DFT results

amorphous InGaZnO4 generated with a cooling rate of 3 K/ps, In atom (bonded to 6 O; 3.40 Å from the defect) at an O vacancy holding two H (charge +2; as one H on metal and a hydroxyl; the missing O was bonded to 3 Ga; nearest metals Ga at 1.6 Å, Ga at 2.1 Å, Ga at 2.7 Å, Ga at 2.9 Å and In at 3.4 Å) | HSE06 on r2SCAN geometries (remark: such values missed their lab check, which had only other elements; a learned potential made the glass; includes a lasting rearrangement of the glass) | ¹¹⁵In NMR quadrupolar coupling parameter C_Q: -176 MHz